With r2SCAN, we obtain for the Fe_{Hg} defect in tiemannite (HgSe) (substituted fraction x = 1/27) (remark: doubtful: the moment doesn't fit the electron count, so bands are partly filled on this k-mesh) a net spin moment of the cell of 4.25 μB and a largest spin moment on one atom of 3.530 μB.
With LDA, we obtain for the (110) surface plane of La₃CuO₆ in P2/m (6.3-Å-thick slab) (remark: doubtful: it includes the strain energy of another functional's geometry) a surface energy of 0.90 J/m².
Calculations on Be₃HgTe₃S in R3m with PBEsol yield an electron effective mass of 0.14 electron masses.
Calculations on Sc₃Se in Cmcm with PBEsol yield a density of states within about 0.2 eV of the Fermi level of 1.027 states/eV per atom.
Calculations on the Nb_{Sn} defect in Ca₂SnO₄ in Pbam (substituted fraction x = 1/4) with PBEsol+SOC (remark: doubtful: the moment doesn't fit the electron count, so bands are partly filled on this k-mesh) yield a net spin moment of the cell of 0.789 μB, a largest spin moment on one atom of 0.521 μB and a largest orbital moment on one atom, in size of 0.039 μB.
With r2SCAN+D3(BJ)-ATM, we obtain for the (010) surface of Ca2ZrO4 in Pbam (14.7 Å film) an electron affinity of 1.16 eV.
With HISS, we obtain for the (101̄0) surface plane of ScPdP in P6̄2m (5.7-Å-thick slab) (remark: doubtful: it includes the strain energy of another functional's geometry) a surface energy of 1.81 J/m².
Calculations on the (001) surface plane of baryte-type CsMnO₄ (11.9-Å-thick slab) with PBEsol yield an ionization energy of 7.26 eV.
With HSEsol, we obtain for the Va_{Ca}⁰ defect in CaAuBi in Cmc2₁ (simulation box of 24 atoms) (remark: doubtful: the average over energy may be far from the value at the Fermi level itself, and can even change the other way) a density of states within about 0.4 eV of the Fermi level of 0.207 states/eV per atom.
Calculations on LaRhGa4SiGe in P4mm with PET-OMat-S (machine-learned potential) yield a transverse speed of sound in a polycrystal of 2.273 km/s and an elastic Debye temperature of 282.9 K.
Calculations on the (112̄0) surface plane of Ni₂CuAl₂ in P3m1 (7.9-Å-thick slab) with vdW-DF2 (remark: doubtful: it includes the strain energy of another functional's geometry) yield a surface energy of 1.30 J/m².
Calculations on the Va_{Pd}⁰ defect in YRh₂PdGa₄ in R3̄m (simulation box of 32 atoms) with HSE06 yield a density of states within about 0.4 eV of the Fermi level of 0.377 states/eV per atom.